Calculated properties

| Crystal | Symmetry | Functional | Remark | Formation energy per atom [eV per atom] | experiment |
|---|---|---|---|---|---|
| SnSi2 | P6/mmm | PW91 | - | 0.45 | - |
| BaPbZr2O6 | P4/mmm | PBEsol | - | -2.97 | - |
| Li2TiMn3O8 | Cmc21 | PBE+U | - | -2.40 | - |
| W2CuAl5 | P4/mmm | PBE | - | -0.14 | - |
| InAgO | Cmme | PBE+D3 | - | -0.32 | - |
| AgCu5Al2 | Amm2 | SevenNet-l3i5 (machine-learned potential) | - | -0.14 | - |
| NaMgP | P63mc | PET-MAD-S 1.6 (machine-learned potential) | - | -0.61 | - |
| Sc2In2AlGaN6 | Cm | PBE | - | -0.80 | - |
| PdPtTe2 | C2/m | PET-MAD-S 1.6 (machine-learned potential) | doubtful: it includes the strain energy of another functional's geometry | -0.33 | - |
| MnFe6Pt | Cmmm | PW91 | doubtful: it includes the strain energy of another functional's geometry | -0.01 | - |
| In2GaNAs2 | Cm | PET-OMat-S (machine-learned potential) | - | -0.13 | - |
| γ-Ge3N4 | - | r2SCAN | doubtful: it includes the strain energy of another functional's geometry | -0.10 | Ge3N4 (phase not stated): formation enthalpy -65.27 kJ/mol, or -0.09664 eV/atom (298 K) |